According to TASK on r2SCAN+rVV10 geometries, a ferroelectric Pca2_1 Hf₀.₅Zr₀.₅O₂(001) film sandwiched between Mo(110) electrodes under short-circuit conditions (thickness: 8 cation planes, alloy: ordered, electrodes: bcc Mo strained to the film, model: abrupt, single-domain, P reference: cubic fluorite, top interface: 100% Sc on the outermost cation sites and 1/2 O removed per site, P direction: bottom to top) (remark: not checked against measurements; the film became distorted at an interface) has an out-of-plane electric field in the film (negative if it opposes the polarization) of -4.4 MV/cm.
According to RPBE on r2SCAN+rVV10 geometries, a shorted capacitor of tetragonal (P4mm) PbZr0.5Ti0.5O3 (001) between Ru(0001) electrodes (11 cation planes thick, ending in (Zr,Ti)O2, ordered alloy, hcp Ru strained to fit the film, abrupt single-domain model) (remark: not checked against measurements) has an out-of-plane electric field in the film (negative if it opposes the polarization) of -1.3 MV/cm.
At the r2SCAN+rVV10 level, a shorted capacitor of wurtzite Ga0.67Sc0.33N (0001) between CoAl(110) electrodes (8 cation planes thick, ordered alloy with zigzag chains of the rarer cation, CsCl-type CoAl strained to fit the film, abrupt single-domain model) (remark: not checked against measurements; the electrode is strained by up to 6.6%) shows an out-of-plane electric field in the film (negative if it opposes the polarization) of 4.4 MV/cm.
According to TASK on r2SCAN+rVV10 geometries, a shorted capacitor of monoclinic (P21/c) Hf0.5Zr0.5O2 (001) between Rh(110) electrodes (8 cation planes thick, ordered alloy, clamped to the polar phase's lattice, twofold axis a along the polar phase's long axis, fcc Rh strained to fit the film, abrupt single-domain model) (remark: not checked against measurements) has an out-of-plane electric field in the film (magnitude) of 0.2 MV/cm.
At the TASK on r2SCAN+rVV10 geometries level, the short-circuited CoSi₂/o-Hf₀.₅Zr₀.₅O₂/CoSi₂ heterostructure (polar Pca2_1 phase, Si-terminated electrodes, all layers (001)-oriented) (8 cation planes thick, ordered alloy, fluorite-type CoSi2 strained to fit the film, abrupt single-domain model, polarization counted from cubic fluorite, with 1/2 O added and 1/2 H added for each outermost cation at its top interface, polarized away from the top interface) (remark: not checked against measurements; the electrode is strained by up to 5.1%; an electrode reconstructed) shows an out-of-plane electric field in the film (negative if it opposes the polarization) of -5.3 MV/cm.
According to r2SCAN+rVV10, a shorted capacitor of wurtzite Ga0.67Sc0.33N (0001) between Al-ended IrAl(001) electrodes (8 cation planes thick, ordered alloy with zigzag chains of the rarer cation, CsCl-type IrAl strained to fit the film, abrupt single-domain model) (remark: not checked against measurements) has an out-of-plane electric field in the film (negative if it opposes the polarization) of 7.1 MV/cm.
At the LDA on r2SCAN+rVV10 geometries level, a shorted capacitor of tetragonal (P4mm) PbZr0.5Ti0.5O3 (001) between V(001) electrodes (16 cation planes thick, ending in (Zr,Ti)O2 below and PbO above, ordered alloy, bcc V strained to fit the film, single domain, polarized toward the top interface) (remark: not checked against measurements; the electrode is strained by up to 5.3%; a band edge is near the Fermi level in r2SCAN+rVV10, so carriers may spill into the film) shows an out-of-plane electric field in the film (negative if it opposes the polarization) of 1.3 MV/cm.
According to r2SCAN+rVV10, a wurtzite Al₀.₆₇Sc₀.₃₃N(0001) thin-film capacitor with its top and bottom Pt(111) electrodes shorted together (8 cation planes, zigzag-chain alloy, strained fcc platinum electrodes, atomically sharp interfaces, single domain, Ta interlayer substituting the first metal plane of the top electrode, polarization pointing toward the top electrode) (remark: not checked against measurements; an electrode reconstructed) has an out-of-plane electric field in the film (negative if it opposes the polarization) of -0.3 MV/cm.